Calculated properties

Within a collision-limit estimate on PBE0-D3(BJ), the gas-phase reaction ZnCl(OEt) → ZnCl + OEt (remark: not checked against measurements) is found to have a log₁₀ of the upper-bound high-pressure-limit rate coefficient in s⁻¹ at 200 °C of -17.0, a log₁₀ of the upper-bound high-pressure-limit rate coefficient in s⁻¹ at 300 °C of -10.8 and a log₁₀ of the upper-bound high-pressure-limit rate coefficient in s⁻¹ at 400 °C of -6.5.

Within a collision-limit estimate on r2SCAN-D4//PBE0-D3(BJ), the gas-phase reaction SiH(OMe)3 → Si(OMe)3 + H (remark: not checked against measurements) is found to have a log₁₀ of the upper-bound high-pressure-limit rate coefficient in s⁻¹ at 200 °C of -25.9, a log₁₀ of the upper-bound high-pressure-limit rate coefficient in s⁻¹ at 300 °C of -18.5 and a log₁₀ of the upper-bound high-pressure-limit rate coefficient in s⁻¹ at 400 °C of -13.3.

the gas-phase reaction SbMe2Cl → SbMe2 + Cl was studied in a collision-limit estimate on PBE0-D3(BJ) (remark: not checked against measurements), where its log₁₀ of the upper-bound high-pressure-limit rate coefficient in s⁻¹ at 200 °C equals -21.8, its log₁₀ of the upper-bound high-pressure-limit rate coefficient in s⁻¹ at 300 °C equals -15.1 and its log₁₀ of the upper-bound high-pressure-limit rate coefficient in s⁻¹ at 400 °C equals -10.5.

Within a collision-limit estimate on r2SCAN-D4//PBE0-D3(BJ), the gas-phase reaction SnCl3(OMe) → SnCl3 + OMe (remark: not checked against measurements) is found to have a log₁₀ of the upper-bound high-pressure-limit rate coefficient in s⁻¹ at 200 °C of -11.4, a log₁₀ of the upper-bound high-pressure-limit rate coefficient in s⁻¹ at 300 °C of -6.2 and a log₁₀ of the upper-bound high-pressure-limit rate coefficient in s⁻¹ at 400 °C of -2.5.

the gas-phase reaction [V(OiPr)4]2 → 2 V(OiPr)4 was studied in a collision-limit estimate on r2SCAN-D4//PBE0-D3(BJ) (remark: not checked against measurements; a ground state's spin is unsure; at the collision or kT/h limit), where its log₁₀ of the upper-bound high-pressure-limit rate coefficient in s⁻¹ at 300 °C equals 13.1.

the gas-phase reaction YF → Y + F was studied in a collision-limit estimate on PBE0-D3(BJ) (remark: not checked against measurements), where its log₁₀ of the upper-bound high-pressure-limit rate coefficient in s⁻¹ at 200 °C equals -56.5, its log₁₀ of the upper-bound high-pressure-limit rate coefficient in s⁻¹ at 300 °C equals -43.9 and its log₁₀ of the upper-bound high-pressure-limit rate coefficient in s⁻¹ at 400 °C equals -35.0.

the gas-phase reaction P(NEt2)3 → P(NEt2)2 + NEt2 was studied in a collision-limit estimate on PBE0-D3(BJ) (remark: not checked against measurements), where its log₁₀ of the upper-bound high-pressure-limit rate coefficient in s⁻¹ at 200 °C equals -7.3, its log₁₀ of the upper-bound high-pressure-limit rate coefficient in s⁻¹ at 300 °C equals -2.3 and its log₁₀ of the upper-bound high-pressure-limit rate coefficient in s⁻¹ at 400 °C equals 1.2.

the gas-phase reaction GaCl2(OiPr) → GaCl2 + OiPr was studied in a collision-limit estimate on r2SCAN-D4//PBE0-D3(BJ) (remark: not checked against measurements), where its log₁₀ of the upper-bound high-pressure-limit rate coefficient in s⁻¹ at 200 °C equals -18.5, its log₁₀ of the upper-bound high-pressure-limit rate coefficient in s⁻¹ at 300 °C equals -11.8 and its log₁₀ of the upper-bound high-pressure-limit rate coefficient in s⁻¹ at 400 °C equals -7.2.

the gas-phase reaction SnMe3(OCH2CF3) → SnMe3 + OCH2CF3 was studied in a collision-limit estimate on CCSD(T)//PBE0-D3(BJ) (remark: not checked against measurements), where its log₁₀ of the upper-bound high-pressure-limit rate coefficient in s⁻¹ at 200 °C equals -21.9, its log₁₀ of the upper-bound high-pressure-limit rate coefficient in s⁻¹ at 300 °C equals -14.6 and its log₁₀ of the upper-bound high-pressure-limit rate coefficient in s⁻¹ at 400 °C equals -9.5.

Within a collision-limit estimate on ωB97M-V//PBE0-D3(BJ), the gas-phase reaction SnF4(SMe2) → SnF4 + Me2S (remark: not checked against measurements) is found to have a log₁₀ of the upper-bound high-pressure-limit rate coefficient in s⁻¹ at 200 °C of 7.4, a log₁₀ of the upper-bound high-pressure-limit rate coefficient in s⁻¹ at 300 °C of 9.2 and a log₁₀ of the upper-bound high-pressure-limit rate coefficient in s⁻¹ at 400 °C of 10.4.

Within a collision-limit estimate on CCSD(T)//PBE0-D3(BJ), the gas-phase reaction LaCp3(OH2) → LaCp3 + H2O (remark: not checked against measurements) is found to have a log₁₀ of the upper-bound high-pressure-limit rate coefficient in s⁻¹ at 200 °C of 10.0, a log₁₀ of the upper-bound high-pressure-limit rate coefficient in s⁻¹ at 300 °C of 11.0 and a log₁₀ of the upper-bound high-pressure-limit rate coefficient in s⁻¹ at 400 °C of 11.7.

the gas-phase reaction NbF4(hmds) → NbF4 + hmds (hmds: bis(trimethylsilyl)amido) was studied in a collision-limit estimate on ωB97M-V//PBE0-D3(BJ) (remark: not checked against measurements), where its log₁₀ of the upper-bound high-pressure-limit rate coefficient in s⁻¹ at 200 °C equals -19.7, its log₁₀ of the upper-bound high-pressure-limit rate coefficient in s⁻¹ at 300 °C equals -12.5 and its log₁₀ of the upper-bound high-pressure-limit rate coefficient in s⁻¹ at 400 °C equals -7.5.

the gas-phase reaction Zr(NMe2)3(OtBu) → Zr(NMe2)2(OtBu) + NMe2 was studied in a collision-limit estimate on ωB97M(2)//PBE0-D3(BJ) (remark: not checked against measurements), where its log₁₀ of the upper-bound high-pressure-limit rate coefficient in s⁻¹ at 200 °C equals -20.7, its log₁₀ of the upper-bound high-pressure-limit rate coefficient in s⁻¹ at 300 °C equals -13.6 and its log₁₀ of the upper-bound high-pressure-limit rate coefficient in s⁻¹ at 400 °C equals -8.6.

Within a collision-limit estimate on r2SCAN-D4//PBE0-D3(BJ), the gas-phase reaction ZrF4(NHMe2) → ZrF4 + HNMe2 (remark: not checked against measurements) is found to have a log₁₀ of the upper-bound high-pressure-limit rate coefficient in s⁻¹ at 200 °C of 6.2, a log₁₀ of the upper-bound high-pressure-limit rate coefficient in s⁻¹ at 300 °C of 8.3 and a log₁₀ of the upper-bound high-pressure-limit rate coefficient in s⁻¹ at 400 °C of 9.7.

the gas-phase reaction Zn(NH2)(NMe2) → Zn(NH2) + NMe2 was studied in a collision-limit estimate on ωB97M(2)//PBE0-D3(BJ) (remark: not checked against measurements), where its log₁₀ of the upper-bound high-pressure-limit rate coefficient in s⁻¹ at 200 °C equals -14.3, its log₁₀ of the upper-bound high-pressure-limit rate coefficient in s⁻¹ at 300 °C equals -8.6 and its log₁₀ of the upper-bound high-pressure-limit rate coefficient in s⁻¹ at 400 °C equals -4.6.

Within a collision-limit estimate on r2SCAN-D4//PBE0-D3(BJ), the gas-phase reaction Ru(CO)4(PMe3) → Ru(CO)4 + PMe3 (remark: not checked against measurements) is found to have a log₁₀ of the upper-bound high-pressure-limit rate coefficient in s⁻¹ at 200 °C of -2.5, a log₁₀ of the upper-bound high-pressure-limit rate coefficient in s⁻¹ at 300 °C of 1.4 and a log₁₀ of the upper-bound high-pressure-limit rate coefficient in s⁻¹ at 400 °C of 4.1.